Computed values

| compound | space group | method | result |
|---|---|---|---|
| Sc4Ti2Sn3C3 | C2/c, monoclinic | r²SCAN | cell volume per atom 16.9 Å³ per atom |
| Ba2PdAmO6 | Fm-3m, cubic | HSE06 | calculated minimum direct band gap 1.23 eV |
| V4MoSb4 | I4/m, tetragonal | r²SCAN | average spin moment per V atom including induced moments 1.25 Bohr magnetons |
| CoAsO4 | Imma, orthorhombic | r²SCAN+U | mh* (∥ a) 2.2 m_e; hole effective mass along [010] 8.9 m_e; hole effective mass along the c axis 12 m_e |
| La3ZnGaSe7 | P6_3, hexagonal | r²SCAN+rVV10 | G-modulus 25.5 GPa; modulus of elasticity in tension 65.8 GPa; transverse contraction ratio 0.29; mass per unit volume 5.90 g/cm^3; B 52.5 GPa; universal elastic anisotropy index 0.83 |
| W2FeB2 | Immm, orthorhombic | r²SCAN | elastic modulus c44 156 GPa; elastic modulus c55 270 GPa; elastic modulus c66 243 GPa |
| Ba4InNbO8 | Cmmm, orthorhombic | r²SCAN | elastic modulus c44 43.0 GPa; elastic modulus c55 64.6 GPa; elastic modulus c66 45.1 GPa |
| SrCu3Sb2 | C2/m, monoclinic | r²SCAN | CIELAB lightness 73; CIELAB a* (+ red, − green) 0.00; colour coordinate b* 0.00; chroma C* 0.00 |